crystal  space group  functional  result
Ba2RhPdIn4  Amm2  r2SCAN meta-GGA  average QTAIM atomic volume of Ba 28.0 Å3; average QTAIM atomic volume of Rh 24.4 Å3; average QTAIM atomic volume of Pd 24.4 Å3; average QTAIM atomic volume of In 27.1 Å3
C22H16N2O14  P-1, triclinic  r2SCAN+rVV10  average QTAIM atomic volume of C 8.5 Å3; average QTAIM atomic volume of H 4.0 Å3; average QTAIM atomic volume of O 16.3 Å3; average QTAIM atomic volume of N 9.2 Å3
Al3 Au5 Sr2  Ibam, orthorhombic  r2SCAN meta-GGA  average QTAIM atomic volume of Sr 18.5 Å3; average QTAIM atomic volume of Au 30.1 Å3; average QTAIM atomic volume of Al 9.4 Å3
alpha-V2C  -  r2SCAN meta-GGA  average QTAIM atomic volume of V 10.6 Å3; average QTAIM atomic volume of C 11.2 Å3
Y4Ir2InGe4  C2/m  r2SCAN meta-GGA  average QTAIM atomic volume of Y 15.8 Å3; average QTAIM atomic volume of Ir 23.5 Å3; average QTAIM atomic volume of In 29.1 Å3; average QTAIM atomic volume of Ge 21.5 Å3
Ag2SeF6  C2/m  r2SCAN meta-GGA  average QTAIM atomic volume of Ag 19.0 Å3; average QTAIM atomic volume of Se 9.6 Å3; average QTAIM atomic volume of F 13.9 Å3
La2ScVO6  P21/c  r2SCAN+U  average QTAIM atomic volume of La 17.8 Å3; average QTAIM atomic volume of Sc 8.0 Å3; average QTAIM atomic volume of V 7.8 Å3; average QTAIM atomic volume of O 12.7 Å3
V5MoCr4  P4/mmm  r2SCAN meta-GGA  average QTAIM atomic volume of V 11.4 Å3; average QTAIM atomic volume of Mo 17.5 Å3; average QTAIM atomic volume of Cr 14.1 Å3
Ga2 Pt2 Sc1 Zn2  R-3m, rhombohedral  r2SCAN meta-GGA  average QTAIM atomic volume of Sc 10.2 Å3; average QTAIM atomic volume of Pt 23.3 Å3; average QTAIM atomic volume of Zn 13.5 Å3; average QTAIM atomic volume of Ga 14.9 Å3
Cu3 Mg2 Pt4  C2/m, monoclinic  r2SCAN meta-GGA  average QTAIM atomic volume of Mg 5.0 Å3; average QTAIM atomic volume of Pt 20.3 Å3; average QTAIM atomic volume of Cu 12.2 Å3
Bi1 Ga1 Nb2 Rh2  I-42d, tetragonal  r2SCAN meta-GGA  average QTAIM atomic volume of Nb 15.7 Å3; average QTAIM atomic volume of Rh 21.1 Å3; average QTAIM atomic volume of Ga 16.6 Å3; average QTAIM atomic volume of Bi 24.7 Å3
Al4 Au2 Y1  Pnma, orthorhombic  r2SCAN meta-GGA  average QTAIM atomic volume of Y 15.7 Å3; average QTAIM atomic volume of Au 35.4 Å3; average QTAIM atomic volume of Al 10.2 Å3